Computed values

When AFI-SiO<sub>2</sub> (270 K, 2 bar) is calculated with PBE-D3(BJ), the energy ΔE above the quartz-type phase is 9.4 kJ/mol per T.